Relaxed structures from a DFT study of Ge on Si's site at the perfect screw dislocation in Si (Fd-3m)

They can include metastable forms and reference structures, such as a clean host or a free molecule. Learned potentials proposed many of the starting structures, and made any amorphous part.

The defect in the dipole's cell (GeSi575, charge +2), relaxed in r2SCAN:
576
Lattice="20.3435 -18.8596 1.9249 19.8426 18.8596 -1.9245 0 0 15.3992" pbc="T T T"
Si 28.891 9.814 -0.956
Si 13.284 8.961 -0.692
Si 26.655 9.076 -0.737
Si 13.276 6.606 -0.625
Si 15.503 9.767 -0.555
Si 24.411 13.01 -0.58
Si 17.762 5.874 -0.465
Si 24.44 5.928 -0.536
Si 19.98 6.68 -0.454
Si 19.973 9.039 -0.499
Si 22.194 9.843 -0.541
Si 15.504 12.126 -0.523
Si 22.189 12.204 -0.489
Si 17.722 12.93 -0.449
Si 17.788 3.518 -0.321
Si 17.703 15.287 -0.314
Si 19.913 16.104 -0.296
Si 13.565 -0.453 0.048
Si 15.73 0.361 -0.027
Si 39.061 0.385 0.009
Si 19.852 18.457 -0.043
Si 5.595 0.443 0.079
Si 28.789 0.531 0.289
Si 24.643 -3.502 0.392
Si 13.5 -2.813 0.362
Si 5.485 2.788 0.36
Si 34.526 3.467 0.393
Si 26.861 -2.696 0.531
Si 32.308 2.645 0.515
Si 11.314 -3.702 0.645
Si 7.715 3.512 0.61
Si 11.305 -6.021 0.721
Si 7.709 5.886 0.706
Si 29.147 -6.671 0.836
Si 30.017 6.669 0.848
Si 30.021 9.028 0.922
Si 9.052 -6.686 1.043
Si 9.926 9.015 0.97
Si 9.924 6.652 1.051
Si 31.365 -5.911 1.178
Si 31.372 -3.542 1.249
Si 27.754 3.688 1.243
Si 27.764 6.006 1.168
Si 12.161 9.758 1.191
Si 25.546 9.85 1.236
Si 12.199 2.676 1.35
Si 14.407 5.841 1.343
Si 25.544 12.215 1.297
Si 6.762 -2.662 1.376
Si 16.629 6.64 1.437
Si 23.324 6.706 1.4
Si 16.625 8.999 1.385
Si 23.318 9.065 1.367
Si 18.845 9.802 1.426
Si 14.382 12.908 1.391
Si 4.544 -3.485 1.498
Si 33.592 -2.806 1.525
Si 25.57 2.795 1.526
Si 14.42 3.482 1.493
Si 21.104 5.903 1.477
Si 18.838 12.16 1.471
Si 21.055 12.966 1.458
Si 10.281 -0.55 1.604
Si 18.915 2.735 1.636
Si 21.127 3.545 1.614
Si 21.03 15.322 1.603
Si 33.474 -0.462 1.813
Si 25.504 0.435 1.841
Si 23.339 -0.379 1.916
Si 2.197 0.417 1.905
Si 12.4 0.353 1.884
Si 18.986 0.383 1.905
Si 35.698 0.356 1.912
Si 16.779 -0.431 1.954
Si 6.674 -0.337 2.027
Si 19.158 -16.122 2.186
Si 21.368 -15.306 2.205
Si 21.28 -3.537 2.209
Si 16.829 -2.786 2.189
Si 21.348 -12.949 2.339
Si 19.09 -6.698 2.343
Si 14.616 -3.589 2.292
Si 23.49 -2.722 2.256
Si 35.657 2.701 2.271
Si 4.36 3.577 2.287
Si 16.882 -12.222 2.379
Si 23.566 -12.147 2.413
Si 16.876 -9.861 2.431
Si 23.566 -9.788 2.445
Si 19.097 -9.057 2.388
Si 14.63 -5.945 2.425
Si 21.308 -5.893 2.354
Si 14.659 -13.028 2.47
Si 25.79 -6.629 2.514
Si 10.151 -2.773 2.512
Si 12.414 -9.092 2.626
Si 25.785 -8.984 2.581
Si 12.415 -6.743 2.633
Si 28.011 -3.505 2.572
Si 31.157 3.479 2.559
Si 28.026 -5.867 2.701
Si 8.81 2.869 2.656
Si 31.153 5.845 2.698
Si 28.804 0.568 2.812
Si 8.707 0.563 2.932
Si 28.893 9.828 2.9
Si 7.933 -5.867 3.033
Si 11.056 5.848 3.042
Si 32.511 -6.751 3.106
Si 28.906 2.873 3.085
Si 26.662 9.074 3.141
Si 7.943 -3.497 3.154
Ge 30.253 -2.767 3.223
Si 11.057 3.482 3.185
Si 13.281 6.63 3.23
Si 26.664 6.716 3.155
Si 13.277 8.993 3.164
Si 24.44 5.932 3.323
Si 19.97 9.032 3.349
Si 15.503 9.776 3.296
Si 22.191 9.836 3.306
Si 15.498 12.134 3.328
Si 24.408 13 3.259
Si 34.714 -3.595 3.447
Si 17.755 5.867 3.383
Si 19.975 6.673 3.392
Si 22.187 12.196 3.358
Si 17.716 12.937 3.402
Si 36.925 -2.788 3.549
Si 3.394 -2.717 3.478
Si 15.561 2.696 3.473
Si 17.777 3.508 3.524
Si 24.458 3.576 3.452
Si 17.695 15.295 3.539
Si 22.247 2.768 3.559
Si 19.905 16.107 3.559
Si 26.773 -0.34 3.711
Si 3.241 -0.376 3.822
Si 36.876 -0.433 3.786
Si 15.602 0.353 3.831
Si 22.292 0.416 3.831
Si 39.081 0.383 3.835
Si 19.832 18.459 3.832
Si 13.376 -0.46 3.931
Si 20.103 -0.401 3.857
Si 5.405 0.438 3.897
Si 32.507 0.36 3.863
Si 22.495 -16.091 4.105
Si 18.03 -15.347 4.142
Si 17.952 -3.568 4.128
Si 20.163 -2.755 4.107
Si 24.636 -3.483 4.243
Si 13.486 -2.805 4.211
Si 30.382 -0.512 4.157
Si 5.471 2.797 4.212
Si 18.008 -12.988 4.284
Si 24.688 -12.928 4.339
Si 20.228 -12.18 4.273
Si 20.223 -9.82 4.315
Si 15.755 -6.726 4.337
Si 22.441 -6.654 4.302
Si 17.973 -5.925 4.263
Si 34.522 3.488 4.256
Si 13.541 -12.244 4.44
Si 15.758 -9.085 4.371
Si 22.444 -9.015 4.356
Si 24.663 -5.847 4.397
Si 26.854 -2.665 4.361
Si 32.303 2.682 4.396
Si 26.91 -12.147 4.51
Si 13.539 -9.89 4.506
Si 26.911 -9.792 4.521
Si 11.254 -3.527 4.459
Si 7.655 3.686 4.497
Si 11.265 -5.902 4.556
Si 7.668 6.005 4.571
Si 29.149 -6.684 4.691
Si 30.022 6.651 4.689
Si 29.141 -9.042 4.767
Si 9.93 9.024 4.821
Si 30.019 9.014 4.765
Si 9.048 -6.668 4.901
Si 9.92 6.666 4.897
Si 31.404 -6.03 5.022
Si 27.805 5.886 5.034
Si 31.432 -3.715 5.122
Si 27.815 3.511 5.132
Si 12.16 9.77 5.07
Si 25.531 9.872 5.084
Si 25.53 12.227 5.15
Si 6.771 -2.695 5.196
Si 12.209 2.646 5.227
Si 14.406 5.828 5.191
Si 16.626 8.996 5.233
Si 23.312 9.067 5.218
Si 4.551 -3.502 5.335
Si 14.428 3.465 5.347
Si 21.097 5.906 5.326
Si 16.628 6.635 5.287
Si 23.315 6.708 5.251
Si 18.847 9.801 5.274
Si 18.843 12.161 5.316
Si 14.384 12.909 5.251
Si 21.062 12.97 5.305
Si 33.608 -2.815 5.383
Si 25.583 2.786 5.378
Si 21.041 15.329 5.447
Si 8.687 0.532 5.452
Si 18.906 2.736 5.481
Si 21.117 3.549 5.46
Si 33.667 -0.455 5.697
Si 6.569 -0.371 5.731
Si 18.967 0.382 5.731
Si 25.693 0.441 5.659
Si 16.777 -0.435 5.758
Si 23.467 -0.372 5.758
Si 2.194 0.415 5.805
Si 35.831 0.359 5.77
Si 12.295 0.322 5.878
Si 19.166 -16.125 6.031
Si 16.822 -2.787 6.029
Si 21.376 -15.314 6.051
Si 14.611 -3.594 6.137
Si 21.29 -3.527 6.065
Si 23.505 -2.715 6.118
Si 35.677 2.7 6.113
Si 4.357 3.576 6.142
Si 21.355 -12.955 6.187
Si 16.885 -12.213 6.232
Si 19.101 -9.05 6.24
Si 19.095 -6.692 6.196
Si 21.315 -5.885 6.206
Si 14.664 -13.015 6.331
Si 23.573 -12.152 6.262
Si 16.879 -9.853 6.283
Si 23.568 -9.794 6.293
Si 14.629 -5.951 6.266
Si 12.407 -9.091 6.448
Si 25.794 -9.011 6.425
Si 12.405 -6.733 6.435
Si 25.79 -6.649 6.358
Si 28.014 -3.5 6.4
Si 8.818 2.755 6.364
Si 31.128 3.48 6.438
Si 28.014 -5.866 6.546
Si 10.161 -2.883 6.505
Si 31.137 5.849 6.557
Si 30.365 -0.575 6.666
Si 28.891 9.814 6.744
Si 10.261 -0.578 6.782
Si 7.917 -5.862 6.892
Si 30.26 -2.883 6.938
Si 11.04 5.842 6.885
Si 32.506 -6.736 7.007
Si 7.913 -3.497 7.032
Si 11.025 3.475 7.006
Si 26.655 6.726 6.957
Si 13.284 8.959 7.009
Si 26.655 9.075 6.963
Si 28.919 2.755 7.078
Si 13.276 6.604 7.075
Si 15.503 9.767 7.145
Si 24.411 13.01 7.12
Si 17.762 5.874 7.235
Si 24.44 5.927 7.164
Si 19.98 6.679 7.245
Si 19.973 9.038 7.201
Si 22.194 9.843 7.158
Si 15.505 12.126 7.177
Si 22.189 12.204 7.21
Si 34.717 -3.596 7.307
Si 3.414 -2.719 7.319
Si 15.578 2.703 7.331
Si 24.453 3.57 7.296
Si 17.722 12.93 7.251
Si 36.924 -2.786 7.412
Si 22.24 2.768 7.399
Si 17.788 3.518 7.379
Si 17.706 15.287 7.387
Si 19.914 16.104 7.405
Si 32.399 0.321 7.569
Si 22.29 0.413 7.634
Si 13.565 -0.453 7.748
Si 3.371 -0.375 7.679
Si 20.083 -0.402 7.683
Si 26.67 -0.371 7.705
Si 36.875 -0.435 7.686
Si 15.73 0.36 7.672
Si 39.062 0.385 7.709
Si 19.853 18.457 7.657
Si 5.595 0.442 7.778
Si 22.489 -16.089 7.966
Si 18.042 -15.34 7.988
Si 17.942 -3.563 7.975
Si 20.153 -2.754 7.953
Si 28.788 0.533 7.99
Si 18.015 -12.984 8.132
Si 20.232 -12.178 8.119
Si 17.966 -5.922 8.112
Si 24.65 -3.501 8.095
Si 13.499 -2.813 8.062
Si 5.485 2.787 8.06
Si 34.527 3.468 8.093
Si 24.69 -12.927 8.199
Si 20.226 -9.821 8.163
Si 15.752 -9.083 8.222
Si 22.446 -9.018 8.204
Si 15.746 -6.724 8.188
Si 22.442 -6.659 8.152
Si 24.663 -5.86 8.245
Si 26.871 -2.696 8.236
Si 32.309 2.647 8.216
Si 13.527 -12.232 8.293
Si 11.314 -3.702 8.345
Si 7.715 3.511 8.31
Si 26.904 -12.127 8.408
Si 13.524 -9.867 8.354
Si 26.91 -9.776 8.398
Si 11.305 -6.022 8.42
Si 7.709 5.886 8.405
Si 29.148 -6.67 8.537
Si 30.017 6.669 8.547
Si 29.145 -9.034 8.619
Si 30.021 9.028 8.621
Si 9.052 -6.686 8.742
Si 9.926 9.015 8.669
Si 9.924 6.651 8.751
Si 31.362 -5.903 8.883
Si 27.756 3.685 8.945
Si 27.764 6.004 8.869
Si 12.161 9.757 8.89
Si 25.546 9.85 8.936
Si 31.355 -3.527 8.981
Si 12.199 2.676 9.049
Si 14.407 5.839 9.043
Si 25.544 12.215 8.997
Si 6.762 -2.663 9.075
Si 16.629 6.64 9.136
Si 23.324 6.706 9.1
Si 16.625 8.998 9.085
Si 23.318 9.065 9.067
Si 18.845 9.802 9.126
Si 14.381 12.908 9.09
Si 4.545 -3.485 9.197
Si 33.587 -2.805 9.23
Si 25.57 2.794 9.226
Si 14.42 3.481 9.192
Si 21.104 5.903 9.176
Si 18.839 12.16 9.17
Si 21.056 12.966 9.158
Si 10.28 -0.55 9.303
Si 18.915 2.735 9.335
Si 21.126 3.545 9.313
Si 21.032 15.322 9.302
Si 33.478 -0.461 9.514
Si 25.504 0.434 9.54
Si 23.339 -0.38 9.616
Si 2.197 0.418 9.605
Si 12.399 0.352 9.584
Si 18.986 0.383 9.605
Si 35.701 0.357 9.612
Si 16.779 -0.431 9.654
Si 6.674 -0.338 9.726
Si 19.159 -16.121 9.886
Si 21.368 -15.305 9.904
Si 21.282 -3.537 9.909
Si 16.828 -2.786 9.889
Si 21.349 -12.948 10.039
Si 19.09 -6.698 10.043
Si 14.616 -3.589 9.992
Si 23.492 -2.722 9.956
Si 35.657 2.701 9.971
Si 4.36 3.577 9.986
Si 16.882 -12.222 10.079
Si 23.567 -12.145 10.112
Si 16.876 -9.861 10.13
Si 23.568 -9.786 10.144
Si 19.098 -9.057 10.088
Si 14.63 -5.945 10.125
Si 21.309 -5.893 10.053
Si 14.659 -13.027 10.17
Si 25.795 -6.625 10.214
Si 10.151 -2.773 10.212
Si 12.414 -9.092 10.326
Si 25.787 -8.98 10.281
Si 12.414 -6.743 10.332
Si 28.045 -3.494 10.28
Si 31.157 3.479 10.258
Si 28.031 -5.861 10.403
Si 8.81 2.869 10.356
Si 31.153 5.845 10.398
Si 28.807 0.561 10.51
Si 8.707 0.563 10.631
Si 28.893 9.828 10.6
Si 7.933 -5.867 10.733
Si 11.057 5.847 10.742
Si 32.51 -6.752 10.805
Si 28.909 2.866 10.785
Si 26.662 9.074 10.841
Si 7.943 -3.498 10.853
Si 30.252 -2.772 10.925
Si 11.057 3.481 10.884
Si 13.281 6.629 10.929
Si 26.664 6.715 10.854
Si 13.278 8.991 10.862
Si 24.44 5.932 11.023
Si 19.97 9.032 11.048
Si 15.503 9.775 10.995
Si 22.191 9.836 11.006
Si 15.499 12.133 11.026
Si 24.408 13 10.959
Si 34.715 -3.595 11.147
Si 17.755 5.866 11.082
Si 19.974 6.673 11.092
Si 22.187 12.196 11.057
Si 17.717 12.937 11.102
Si 36.926 -2.788 11.249
Si 3.396 -2.717 11.177
Si 15.561 2.696 11.172
Si 17.777 3.508 11.224
Si 24.458 3.576 11.151
Si 17.698 15.295 11.238
Si 22.247 2.768 11.258
Si 19.907 16.107 11.258
Si 26.773 -0.34 11.411
Si 3.242 -0.376 11.521
Si 36.877 -0.433 11.486
Si 15.602 0.353 11.531
Si 22.292 0.416 11.53
Si 39.082 0.384 11.534
Si 19.833 18.458 11.532
Si 13.376 -0.46 11.63
Si 20.103 -0.401 11.557
Si 5.405 0.438 11.597
Si 32.501 0.353 11.56
Si 22.495 -16.091 11.805
Si 18.031 -15.347 11.842
Si 17.951 -3.568 11.827
Si 20.162 -2.755 11.806
Si 30.382 -0.55 11.837
Si 24.641 -3.484 11.941
Si 13.486 -2.805 11.911
Si 5.471 2.797 11.912
Si 18.008 -12.988 11.984
Si 24.688 -12.928 12.039
Si 20.228 -12.18 11.973
Si 20.223 -9.82 12.014
Si 15.755 -6.726 12.037
Si 22.442 -6.654 12.001
Si 17.973 -5.925 11.962
Si 34.52 3.484 11.955
Si 13.54 -12.245 12.139
Si 15.757 -9.085 12.071
Si 22.445 -9.015 12.056
Si 24.664 -5.848 12.097
Si 26.86 -2.665 12.059
Si 32.299 2.677 12.095
Si 26.91 -12.147 12.21
Si 13.539 -9.89 12.205
Si 26.912 -9.792 12.221
Si 11.254 -3.527 12.159
Si 7.656 3.686 12.196
Si 11.264 -5.902 12.256
Si 7.669 6.005 12.27
Si 29.151 -6.686 12.39
Si 30.022 6.651 12.389
Si 29.141 -9.044 12.467
Si 9.93 9.024 12.521
Si 30.019 9.014 12.465
Si 9.048 -6.668 12.601
Si 9.92 6.666 12.596
Si 31.402 -6.025 12.717
Si 27.805 5.885 12.733
Si 31.416 -3.705 12.787
Si 27.816 3.51 12.831
Si 12.16 9.769 12.765
Si 25.531 9.873 12.783
Si 25.529 12.227 12.85
Si 6.772 -2.695 12.896
Si 12.21 2.647 12.926
Si 14.406 5.829 12.89
Si 16.626 8.996 12.933
Si 23.312 9.067 12.918
Si 14.384 12.909 12.949
Si 4.551 -3.502 13.035
Si 14.428 3.465 13.046
Si 21.096 5.907 13.025
Si 16.628 6.635 12.986
Si 23.315 6.708 12.951
Si 18.847 9.801 12.974
Si 18.843 12.161 13.016
Si 21.062 12.97 13.005
Si 33.601 -2.816 13.076
Si 25.583 2.787 13.077
Si 21.041 15.329 13.147
Si 8.687 0.533 13.152
Si 18.906 2.736 13.181
Si 21.117 3.55 13.16
Si 33.665 -0.457 13.394
Si 6.569 -0.371 13.431
Si 18.967 0.382 13.431
Si 25.693 0.442 13.358
Si 16.777 -0.435 13.457
Si 23.467 -0.371 13.457
Si 2.195 0.415 13.504
Si 35.829 0.358 13.469
Si 12.295 0.322 13.578
Si 19.166 -16.125 13.731
Si 16.822 -2.787 13.729
Si 21.376 -15.314 13.75
Si 14.611 -3.594 13.836
Si 21.29 -3.527 13.762
Si 23.505 -2.715 13.813
Si 35.676 2.699 13.812
Si 4.357 3.576 13.842
Si 21.355 -12.956 13.887
Si 16.883 -12.214 13.932
Si 19.1 -9.051 13.94
Si 19.095 -6.692 13.896
Si 21.314 -5.886 13.905
Si 14.662 -13.017 14.03
Si 23.573 -12.153 13.962
Si 16.879 -9.854 13.982
Si 23.568 -9.795 13.993
Si 14.629 -5.95 13.965
Si 12.407 -9.091 14.148
Si 25.793 -9.012 14.125
Si 12.405 -6.733 14.134
Si 25.789 -6.65 14.058
Si 28.012 -3.501 14.1
Si 8.818 2.755 14.063
Si 31.126 3.48 14.137
Si 28.014 -5.867 14.245
Si 10.161 -2.883 14.204
Si 31.136 5.849 14.256
Si 30.363 -0.581 14.358
Si 10.262 -0.577 14.482
Si 7.917 -5.862 14.592
Si 30.26 -2.888 14.623
Si 11.04 5.843 14.584
Si 32.507 -6.737 14.699
Si 7.913 -3.497 14.732
Si 11.025 3.476 14.706
Si 26.655 6.727 14.656
Si 28.918 2.755 14.778
Si 34.716 -3.596 14.999
Si 3.414 -2.719 15.019
Si 15.578 2.704 15.031
Si 24.453 3.571 14.996
Si 36.924 -2.787 15.107
Si 22.24 2.768 15.099
Si 32.396 0.32 15.264
Si 22.29 0.413 15.333
Si 3.371 -0.374 15.379
Si 20.083 -0.402 15.383
Si 26.669 -0.37 15.405
Si 36.874 -0.436 15.385
Si 22.489 -16.089 15.665
Si 18.041 -15.341 15.687
Si 17.942 -3.563 15.674
Si 20.154 -2.754 15.652
Si 18.015 -12.985 15.831
Si 20.232 -12.179 15.819
Si 17.965 -5.922 15.811
Si 24.69 -12.927 15.898
Si 20.225 -9.821 15.862
Si 15.752 -9.083 15.922
Si 22.445 -9.018 15.903
Si 15.746 -6.724 15.888
Si 22.44 -6.66 15.851
Si 24.661 -5.861 15.944
Si 13.526 -12.233 15.992
Si 26.904 -12.127 16.107
Si 13.524 -9.867 16.053
Si 26.909 -9.777 16.098
Si 29.145 -9.034 16.318
